First-principles data

Formula  Space group  Case  Theory  Remark  Result  observed
rutile-type iridium oxide  -  uniaxial [100] strain of -1%  SevenNet-0 (machine-learned potential)  -  E_strained − E_unstrained 0.273 meV/atom; stress along the uniaxial loading direction (positive for tension) -0.784 GPa  -
orthorhombic GaTi₂Ge₃  Amm2  +0.8% biaxial strain parallel to (001)  HSE06  -  calculated electronic band gap 0.00 eV  -
monoclinic B₄N₃P  Pm  -  r2SCAN  -  cell volume per atom 7.3 Å3/atom  -
tetragonal SnAg₂MgSe₄  P4̄2m  uniaxial [001] strain of -1.5%  PET-MAD-S 1.6 (machine-learned potential)  without LO-TO splitting  maximum zone-center phonon frequency (no LO-TO splitting) 289 cm^-1  -
cubic NbRhBa₂O₆  Fm3̄m  -  PET-MAD-S 1.6 (machine-learned potential)  -  Tr(κL)/3 at room temperature 9.765 W/m-K; orientation-averaged phonon thermal conductivity at room temperature for isotopically pure material 9.806 W/m-K  -
monoclinic magnesium titanate  C2/m  -  AM05  doubtful: it includes the strain energy of another functional's geometry  enthalpy of formation -3.03 eV/atom  MgTiO3 (geikielite, R-3): formation enthalpy = -375.8 kcal/mol
In3GaP3As  Pm  at 6 GPa  HSE06  -  calculated electronic band gap 1.63 eV  -
orthorhombic Ni₂SmP₂  Fmmm  +1% biaxial strain parallel to (001)  PBEsol+DMFT  4f levels left out  calculated electronic band gap 0.00 eV  -